Computed values

tetragonal Hf1 N2 Sc1 [P4/mmm], periodic 1/1 multilayer by r²SCAN -> bulk modulus K 252 GPa